DFT results

Calculations on the initial uptake of tricarbonyl(cycloheptatriene)molybdenum after the inhibitor butanethiol (100 Pa; a full layer wherever it stays) on bare TiN(100) vs. a-SiO2, σ(OH) = 4.1 nm⁻² (precursor supplied at 10 Pa) with transition-state theory on rev-vdW-DF2//r2SCAN+rVV10 (no better than guessing on published processes) (remark: this method missed its lab check on sticking probabilities; first steps on ideal surfaces, not a film's selectivity; one patch of a glass that a learned potential made; the limits are for a further step that takes 1 s or no time; the slab has a lower form; this approach missed its lab check on selectivity; uptake on SiO2 may be too low; uptake on TiN(100) may be too low) yield a lower bound on log₁₀(r_TiN(100)/r_SiO2) at 150 °C of -64.3, a lower bound on log₁₀(r_TiN(100)/r_SiO2) at 250 °C of -52.4, a lower bound on log₁₀(r_TiN(100)/r_SiO2) at 350 °C of -44.2, an upper limit of log10 of the uptake rate on TiN(100) over that on SiO2 at 150 °C of -62.6, an upper limit of log10 of the uptake rate on TiN(100) over that on SiO2 at 250 °C of -48.5 and an upper limit of log10 of the uptake rate on TiN(100) over that on SiO2 at 350 °C of -39.0.